Calculated properties

| Formula | Space group | Theory | Result |
|---|---|---|---|
| LuRhPo | No. 216 | r²SCAN | mean atoms-in-molecules (AIM) charge on Lu 1.62 e; mean atoms-in-molecules (AIM) charge on Rh -1.20 e; mean atoms-in-molecules (AIM) charge on Po -0.42 e |
| CaZrWO6 | P-31c | r²SCAN | mean atoms-in-molecules (AIM) charge on Ca 1.68 e; mean atoms-in-molecules (AIM) charge on Zr 2.66 e; mean atoms-in-molecules (AIM) charge on W 3.14 e; mean atoms-in-molecules (AIM) charge on O -1.25 e |
| Ca<sub>2</sub>InRuO<sub>6</sub> | No. 12 | r²SCAN | mean atoms-in-molecules (AIM) charge on Ca 1.61 e; mean atoms-in-molecules (AIM) charge on In 1.98 e; mean atoms-in-molecules (AIM) charge on Ru 2.15 e; mean atoms-in-molecules (AIM) charge on O -1.23 e |
| SrZnSbI | R-3m | r²SCAN+rVV10 | mean atoms-in-molecules (AIM) charge on Sr 1.47 e; mean atoms-in-molecules (AIM) charge on Zn 0.38 e; mean atoms-in-molecules (AIM) charge on Sb -1.09 e; mean atoms-in-molecules (AIM) charge on I -0.76 e |
| K<sub>2</sub>Ba(NO<sub>2</sub>)<sub>4</sub> | No. 12 | r²SCAN | mean atoms-in-molecules (AIM) charge on K 0.90 e; mean atoms-in-molecules (AIM) charge on Ba 1.66 e; mean atoms-in-molecules (AIM) charge on N 0.47 e; mean atoms-in-molecules (AIM) charge on O -0.67 e |
| K<sub>4</sub>UTa<sub>3</sub>O<sub>12</sub> | No. 229 | r²SCAN+U | mean atoms-in-molecules (AIM) charge on K 0.84 e; mean atoms-in-molecules (AIM) charge on U 2.87 e; mean atoms-in-molecules (AIM) charge on Ta 3.03 e; mean atoms-in-molecules (AIM) charge on O -1.28 e |
| CaLaMg4 | Imm2 | r²SCAN | mean atoms-in-molecules (AIM) charge on Ca 1.29 e; mean atoms-in-molecules (AIM) charge on La 0.89 e; mean atoms-in-molecules (AIM) charge on Mg -0.54 e |
| La<sub>6</sub>CoPt<sub>2</sub>Br<sub>3</sub> | No. 12 | r²SCAN+rVV10 | mean atoms-in-molecules (AIM) charge on La 1.39 e; mean atoms-in-molecules (AIM) charge on Co -1.79 e; mean atoms-in-molecules (AIM) charge on Pt -1.99 e; mean atoms-in-molecules (AIM) charge on Br -0.86 e |